## In-Ga-O in the amorphous phase (In:Ga at. ratio 2:1), O atom (bonded to 3 In and 1 Ga; 3.26 Å from the defect) at an O vacancy (charge +2; the missing O was bonded to 2 In and 1 Ga; nearest metals Ga at 2.0 Å, In at 2.0 Å, In at 2.5 Å, In at 3.4 Å and In at 3.4 Å)
HSE06 on r²SCAN geometries results
remark: such values missed their lab check; a learned potential made the glass
¹⁷O NMR quadrupolar coupling parameter C_Q: 4.60 MHz

## Ga-Zn-O in the amorphous phase (Ga:Zn at. ratio 2:1), O atom (bonded to 2 Ga and 1 Zn at 1.82 to 2.08 Å), sample 3, generated by quenching, no defect introduced
HSE06 on r²SCAN geometries results
remark: such values missed their lab check; a learned potential made the glass
¹⁷O NMR quadrupolar coupling parameter C_Q: 4.71 MHz

## amorphous In-Ga oxide (In:Ga = 1:5), O atom (bonded to 3 Ga at 1.87 to 2.05 Å), defect-free, quenched sample 8
DFT-r2SCAN results
remark: such values missed their lab check; a learned potential made the glass
¹⁷O NMR quadrupolar coupling parameter C_Q: 4.77 MHz
η$_{Q}$: 0.65

## amorphous In-Ga-Zn oxide (In:Ga:Zn = 3:1:2), O atom (bonded to 2 In and 2 Zn; 2.96 Å from the defect) at an O vacancy (charge 0; the missing O was bonded to 2 In, 1 Ga and 1 Zn; nearest metals In at 1.7 Å, Ga at 1.8 Å, In at 2.7 Å, Zn at 2.7 Å and Ga at 3.6 Å)
HSE06 on r²SCAN geometries results
remark: such values missed their lab check; a learned potential made the glass
¹⁷O NMR quadrupolar coupling parameter C_Q: -4.10 MHz

## amorphous In-Zn oxide (In:Zn = 1:2), O atom (bonded to 1 In and 2 Zn at 1.90 to 2.07 Å), defect-free, quenched sample 6
HSE06 on r²SCAN geometries results
remark: such values missed their lab check; a learned potential made the glass
¹⁷O NMR quadrupolar coupling parameter C_Q: 5.58 MHz

## amorphous phase of In-Ga-Zn-O with 1:1:4 cation stoichiometry, O atom (neighbours Zn at 1.96 Å (which has 4 O), Zn at 2.04 Å (4 O), Zn at 2.05 Å (4 O), In at 2.14 Å (5 O); 2.43 Å from the defect) at an O vacancy (charge +2; the missing O was bonded to 1 In and 3 Zn; nearest metals Zn at 1.8 Å, Zn at 2.0 Å, Zn at 2.2 Å, In at 2.4 Å and Ga at 3.5 Å)
DFT-r2SCAN results
remark: such values missed their lab check; a learned potential made the glass; the sign means little, as η is near 1
¹⁷O NMR quadrupolar coupling parameter C_Q: -2.04 MHz
η$_{Q}$: 0.80

## In-Ga-O in the amorphous phase (In:Ga at. ratio 1:2), O atom (neighbours Ga at 1.86 Å (which has 5 O), Ga at 1.98 Å (4 O), In at 2.07 Å (5 O); 2.44 Å from the defect) at interstitial H (charge -1; as H on metal; nearest metals Ga at 1.6 Å, Ga at 2.0 Å, Ga at 2.9 Å, Ga at 3.0 Å and In at 3.1 Å)
DFT-r2SCAN results
remark: such values missed their lab check; a learned potential made the glass; usually not the lowest form at this charge
¹⁷O NMR quadrupolar coupling parameter C_Q: 6.04 MHz
η$_{Q}$: 0.12

## amorphous In-Ga-Zn oxide (In:Ga:Zn = 2:3:1), O atom (bonded to 2 In and 1 Ga; 2.66 Å from the defect) at interstitial H (charge -1; as a hydroxyl; nearest metals Zn at 2.4 Å, Ga at 2.6 Å, In at 2.7 Å, In at 2.8 Å and Ga at 3.0 Å)
LAK on r²SCAN geometries results
remark: such values missed their lab check; a learned potential made the glass; it may ionize in a larger cell; metals trap two of the electrons, and in HSE06 such forms are almost never as stable as charge +1
¹⁷O NMR quadrupolar coupling parameter C_Q: 4.72 MHz

## amorphous In-Ga-Zn oxide (In:Ga:Zn = 1:4:1), O atom (bonded to 1 In and 3 Ga; to 3 Ga without the defect; 3.89 Å from the defect) at an O vacancy (charge +2; the missing O was bonded to 1 In, 1 Ga and 1 Zn; nearest metals Ga at 2.0 Å, Zn at 2.3 Å, In at 2.8 Å, Ga at 3.1 Å and Zn at 3.1 Å)
LAK on r²SCAN geometries results
remark: such values missed their lab check; a learned potential made the glass; includes a lasting rearrangement of the glass; the sign means little, as η is near 1
¹⁷O NMR quadrupolar coupling parameter C_Q: -4.18 MHz

## Ga-Zn-O in the amorphous phase (Ga:Zn at. ratio 1:1), O atom (bonded to 4 Zn; 3.06 Å from the defect) at interstitial H (charge +1; as a hydroxyl; nearest metals Zn at 2.2 Å, Ga at 2.3 Å, Zn at 2.4 Å, Zn at 2.6 Å and Ga at 2.6 Å)
DFT-r2SCAN results
remark: such values missed their lab check; a learned potential made the glass
¹⁷O NMR quadrupolar coupling parameter C_Q: 1.81 MHz
η$_{Q}$: 0.48

## amorphous In-Ga-Zn oxide (In:Ga:Zn = 2:1:3), O atom (bonded to 2 In, 1 Ga and 1 Zn; 3.64 Å from the defect) at interstitial H (charge +1; as a hydroxyl; nearest metals Zn at 2.6 Å, Ga at 2.8 Å, In at 2.8 Å, In at 2.8 Å and Ga at 2.9 Å)
HSE06 on r²SCAN geometries results
remark: such values missed their lab check; a learned potential made the glass; includes a lasting rearrangement of the glass
¹⁷O NMR quadrupolar coupling parameter C_Q: 4.29 MHz

## amorphous phase of In-Ga-Zn-O with 1:1:2 cation stoichiometry, O atom (bonded to 2 Ga and 1 Zn; 3.10 Å from the defect) at an O vacancy with one H 3.7 Å away (charge -1; as H on metal; the missing O was bonded to 2 Ga and 1 Zn; the metals nearest to the vacant site are Zn at 1.4 Å, In at 1.9 Å, Zn at 2.3 Å, Ga at 3.0 Å and Zn at 3.3 Å)
LAK on r²SCAN geometries results
remark: such values missed their lab check; a learned potential made the glass; metals trap two of the electrons, and in HSE06 such forms are almost never as stable as charge +1
¹⁷O NMR quadrupolar coupling parameter C_Q: 5.00 MHz

## Ga-Zn-O in the amorphous phase (Ga:Zn at. ratio 1:5), O atom (bonded to 1 Ga and 2 Zn; 2.87 Å from the defect) at an O vacancy with one H 2.3 Å away (charge -1; as H on metal; the missing O was bonded to 1 Ga and 3 Zn; the metals nearest to the vacant site are Zn at 1.3 Å, Ga at 1.5 Å, Zn at 2.0 Å, Zn at 2.4 Å and Zn at 3.5 Å)
DFT-r2SCAN results
remark: such values missed their lab check; a learned potential made the glass; metals trap two of the electrons, and in HSE06 such forms are almost never as stable as charge +1
¹⁷O NMR quadrupolar coupling parameter C_Q: 3.19 MHz
η$_{Q}$: 0.25

## amorphous In-Zn oxide (In:Zn = 2:1), O atom (bonded to 1 In and 3 Zn; 2.82 Å from the defect) at interstitial H (charge -1; as H on metal; nearest metals In at 1.8 Å, In at 2.0 Å, Zn at 2.9 Å, Zn at 3.1 Å and In at 3.4 Å)
DFT-r2SCAN results
remark: such values missed their lab check; a learned potential made the glass; usually not the lowest form at this charge
¹⁷O NMR quadrupolar coupling parameter C_Q: 1.74 MHz
η$_{Q}$: 0.86

## amorphous In-Ga-Zn oxide (In:Ga:Zn = 3:2:1), O atom (bonded to 1 In and 2 Ga; 2.65 Å from the defect) at interstitial H (charge +1; as a hydroxyl; nearest metals Ga at 2.2 Å, Ga at 2.4 Å, Zn at 2.5 Å, In at 3.0 Å and In at 3.0 Å)
LAK on r²SCAN geometries results
remark: such values missed their lab check; a learned potential made the glass
¹⁷O NMR quadrupolar coupling parameter C_Q: 5.89 MHz

## amorphous phase of In-Ga-Zn-O with 4:1:1 cation stoichiometry, O atom (bonded to 2 In and 1 Ga; 2.54 Å from the defect) at an O vacancy holding one H (charge -1; as H on metal; the missing O was bonded to 2 In, 1 Ga and 1 Zn; nearest metals In at 1.7 Å, Ga at 1.8 Å, Zn at 2.3 Å, In at 2.5 Å and Zn at 3.8 Å)
DFT-r2SCAN results
remark: such values missed their lab check; a learned potential made the glass; metals trap two of the electrons, and in HSE06 such forms are almost never as stable as charge +1
¹⁷O NMR quadrupolar coupling parameter C_Q: 6.03 MHz
η$_{Q}$: 0.20

## amorphous InGaZnO4, O atom (bonded to 1 In, 1 Ga and 2 Zn; 2.96 Å from the defect) at an O vacancy holding one H (charge -1; as H on metal; the missing O was bonded to 1 In and 2 Ga; nearest metals Ga at 1.7 Å, Ga at 1.8 Å, In at 2.4 Å, Zn at 2.8 Å and Zn at 3.2 Å)
DFT-r2SCAN results
remark: such values missed their lab check; a learned potential made the glass; metals trap two of the electrons, and in HSE06 such forms are almost never as stable as charge +1
¹⁷O NMR quadrupolar coupling parameter C_Q: -1.91 MHz
η$_{Q}$: 0.01

## amorphous In$_{2}$O$_{3}$ (a-In$_{2}$O$_{3}$), O atom (bonded to 3 In; 3.17 Å from the defect) at interstitial H (charge +1; as a hydroxyl; nearest metals In at 2.6 Å, In at 2.7 Å, In at 3.1 Å, In at 3.3 Å and In at 3.4 Å)
LAK on r²SCAN geometries results
remark: such values missed their lab check; a learned potential made the glass; includes a lasting rearrangement of the glass; the sign means little, as η is near 1
¹⁷O NMR quadrupolar coupling parameter C_Q: 3.55 MHz

## Ga-Zn-O in the amorphous phase (Ga:Zn at. ratio 1:2), O atom (bonded to 4 Zn; 2.79 Å from the defect) at interstitial H (charge -1; as H on metal; nearest metals Zn at 1.7 Å, Ga at 1.7 Å, Zn at 2.7 Å, Zn at 3.0 Å and Zn at 3.1 Å)
DFT-r2SCAN results
remark: such values missed their lab check; a learned potential made the glass; usually not the lowest form at this charge
¹⁷O NMR quadrupolar coupling parameter C_Q: -1.01 MHz
η$_{Q}$: 0.54

## Ga-Zn-O in the amorphous phase (Ga:Zn at. ratio 5:1), O atom (bonded to 2 Ga and 1 Zn; 2.69 Å from the defect) at an O vacancy (charge 0; the missing O was bonded to 3 Ga; nearest metals Ga at 1.5 Å, Ga at 1.7 Å, Ga at 2.4 Å, Ga at 3.1 Å and Ga at 3.4 Å)
HSE06 on r²SCAN geometries results
remark: such values missed their lab check; a learned potential made the glass
¹⁷O NMR quadrupolar coupling parameter C_Q: 5.33 MHz

## amorphous In-Ga oxide (In:Ga = 1:1), O atom (bonded to 1 In and 2 Ga; to 2 In and 2 Ga without the defect; 4.00 Å from the defect) at interstitial H (charge -1; as a hydroxyl; nearest metals Ga at 2.6 Å, In at 2.7 Å, In at 2.9 Å, In at 2.9 Å and Ga at 2.9 Å)
LAK on r²SCAN geometries results
remark: such values missed their lab check; a learned potential made the glass; metals trap two of the electrons, and in HSE06 such forms are almost never as stable as charge +1
¹⁷O NMR quadrupolar coupling parameter C_Q: 3.78 MHz

## In-Ga-O in the amorphous phase (In:Ga at. ratio 3:1), O atom (bonded to 2 In and 1 Ga; 3.14 Å from the defect) at an O vacancy (charge +2; the missing O was bonded to 3 In; nearest metals In at 2.4 Å, In at 2.6 Å, In at 2.8 Å, In at 2.8 Å and Ga at 2.9 Å)
HSE06 on r²SCAN geometries results
remark: such values missed their lab check; a learned potential made the glass
¹⁷O NMR quadrupolar coupling parameter C_Q: 6.54 MHz

## amorphous Ga$_{2}$O$_{3}$ (a-Ga$_{2}$O$_{3}$), O atom (bonded to 3 Ga at 1.84 to 1.96 Å), sample 7, generated by quenching, no defect introduced
DFT-r2SCAN results
remark: such values missed their lab check; a learned potential made the glass
¹⁷O NMR quadrupolar coupling parameter C_Q: 6.12 MHz
η$_{Q}$: 0.57

## amorphous phase of In-Ga-Zn-O with 1:3:6 cation stoichiometry, O atom (bonded to 1 Ga and 3 Zn; 3.12 Å from the defect) at an O vacancy holding one H (charge +1; as H on metal; the missing O was bonded to 4 Zn; nearest metals Zn at 2.0 Å, Zn at 2.0 Å, Zn at 2.9 Å, Zn at 2.9 Å and Zn at 3.3 Å)
DFT-r2SCAN results
remark: such values missed their lab check; a learned potential made the glass
¹⁷O NMR quadrupolar coupling parameter C_Q: -1.96 MHz
η$_{Q}$: 0.56

## amorphous phase of In-Ga-Zn-O with 5:1:6 cation stoichiometry, O atom (bonded to 3 In and 1 Zn at 1.96 to 2.25 Å), sample 6, generated by quenching, no defect introduced
HSE06 on r²SCAN geometries results
remark: such values missed their lab check; a learned potential made the glass
¹⁷O NMR quadrupolar coupling parameter C_Q: -2.14 MHz

## In-Zn-O in the amorphous phase (In:Zn at. ratio 5:1), O atom (bonded to 2 In and 1 Zn; 2.68 Å from the defect) at interstitial H (charge -1; as H on metal; nearest metals Zn at 1.7 Å, In at 2.0 Å, Zn at 2.5 Å, Zn at 3.2 Å and In at 3.3 Å)
HSE06 on r²SCAN geometries results
remark: such values missed their lab check; a learned potential made the glass; usually not the lowest form at this charge
¹⁷O NMR quadrupolar coupling parameter C_Q: 6.15 MHz

## In-Zn-O in the amorphous phase (In:Zn at. ratio 1:1), O atom (bonded to 4 In; 3.68 Å from the defect) at an O vacancy holding one H (charge +1; as H on metal; the missing O was bonded to 2 In and 2 Zn; nearest metals Zn at 1.9 Å, In at 2.1 Å, Zn at 2.6 Å, In at 3.0 Å and In at 3.6 Å)
HSE06 on r²SCAN geometries results
remark: such values missed their lab check; a learned potential made the glass
¹⁷O NMR quadrupolar coupling parameter C_Q: -2.68 MHz